low-cristobalite SiO2(101) carrying 4.9 single silanol (≡Si–OH) sites per nm², etch step (*O)3SiF + HCOOH(g) → (*O)2SiF(OCHO) + *OH (HCOOH breaking the Si-O back bond), 1.63 nm² cell by r²SCAN+rVV10 -> computed gap of the thin slab with its surface states (before the step) 6.68 eV, computed gap of the thin slab with its surface states (with the products adsorbed) 5.88 eV